- Ru (P6$_{3}$/mmc), Al-Ti complex formed by replacing two Ru atoms with one Al and one Ti, 96-site supercell, 5.05 Å apart, on lattice sites 5.06 Å apart, sharing 1 host neighbour: r²SCAN minimum Ti-Ru distance 2.62 angstrom, off-center displacement of Ti 0.02 angstrom
- Ti_Al at the Σ7 (321)[$\bar{1}$11] STGB in CsCl-type RuAl, 3.0 solute atoms per nm²: r²SCAN (remark: the solute's site lies off the boundary plane) minimum Ti-Ru distance 2.54 angstrom, minimum Ti-Al distance 2.89 angstrom, net Bader charge of the Ti solute atom 1.49 e, change in grain boundary normal expansion with respect to the clean boundary 0.06 angstrom